Computed values

crystal  symmetry  system  functional  remark  substitution energy [eV]
HfZr$_3$CN$_3$  P4mm  W$_\text{Zr}$ center (next to 6 N), substitution level 1/12  PET-OMat-S (machine-learned potential)  -  3.92
tetrataenite (NiFe)  -  As$_\text{Fe}$ center, substitution level 1/16  r2SCAN+rVV10  doubtful: it includes the strain energy of another functional's geometry  0.02
aluminium nitride  -  vanadium-for-Al substitution, substitution level 1/36  PBEsol  -  2.62
MgCo$_2$P$_2$  I4/mmm  In$_\text{Mg}$ center, substitution level 1/5  HSE06  doubtful: it includes the strain energy of another functional's geometry  2.26
TiTa$_2$Mo$_6$  P$\bar{3}$1m  Mn$_\text{Mo}$ center, substitution level 1/18  PET-OMat-S (machine-learned potential)  -  0.43
zirconium pyrovanadate  Pa$\bar{3}$  Br$_\text{O}$ center (next to 1 V), substitution level 1/28  MS1  doubtful: it includes the strain energy of another functional's geometry  2.62
Fr$_2$CdTe$_2$  Ibam  In$_\text{Cd}$ center, substitution level 1/6  GAM  doubtful: it includes the strain energy of another functional's geometry  0.71
Ti4TaRu  C2/m  Zr substituting for Ti (next to 1 Ru), 1 in 24  PET-MAD-S 1.6 (machine-learned potential)  -  0.53
Ba$_2$GaSn$_6$  Fm$\bar{3}$m  Al$_\text{Ga}$ center, substitution level 1/4  r2SCAN+SOC  -  0.24
epsilon-indium(II) selenide  -  Ir$_\text{In}$ center (site 2 of 2), substitution level 1/16  rVV10  doubtful  2.36
magnesium orthovanadate  Cmce  Pt$_\text{V}$ center, substitution level 1/4  HSE06  -  11.19
InBiTe$_2$  R3m  Tl$_\text{In}$ center, substitution level 1/7  HSE06  -  -0.32
filled β-Mn-type Mo$_3$Ni$_2$N  -  O$_\text{N}$ center, substitution level 1/4  HSE06  -  -0.70
AuAg2  Fddd  Ga substituting for Au, 1 in 8  r²SCAN  doubtful  0.08
Sb$_4$Te$_3$  R$\bar{3}$m  Fe$_\text{Sb}$ center (site 2 of 4), substitution level 1/32  r²SCAN  doubtful: it includes the strain energy of another functional's geometry  0.41
β-molybdenum digermanide  -  Be$_\text{Ge}$ center, substitution level 1/18  r²SCAN  -  0.37